First-principles data

fully lithiated graphite (LiC6), (0001) biaxial strain, ε = +1.5% | DFT-PBEsol | lattice strain perpendicular to the (0001) planes -0.137 %
magnesium zinc oxide (MgZn6O7) [R3m, No. 160], (0001) biaxial strain, ε = +2% | DFT-PBEsol | lattice strain perpendicular to the (0001) planes -1.660 %
ordered Ge0.125Si0.875 [R3, No. 146], (0001) biaxial strain, ε = -1.5% | DFT-PBEsol | lattice strain perpendicular to the (0001) planes 0.881 %
Zn2SnGeO6 [R3, No. 146], (0001) biaxial strain, ε = +3% | DFT-PBE | lattice strain perpendicular to the (0001) planes -2.372 %
ordered Sc0.5Al0.5N [R-3m, No. 166], (0001) biaxial strain, ε = -1% | DFT (LDA) | lattice strain perpendicular to the (0001) planes 0.372 %
bismuth nickel oxide (BiNiO3) [R3c, No. 161], (0001) biaxial strain, ε = -0.5% | DFT-PBEsol | lattice strain perpendicular to the (0001) planes 0.566 %
lead bismuth selenide (Pb2Bi2Se5) [P-3m1, No. 164], (0001) biaxial strain, ε = +2% | rev-vdW-DF2 | lattice strain perpendicular to the (0001) planes -2.234 %
SnSeTe [P3m1, No. 156], (0001) biaxial strain, ε = +2% | PBE+D3(BJ) | lattice strain perpendicular to the (0001) planes -2.572 %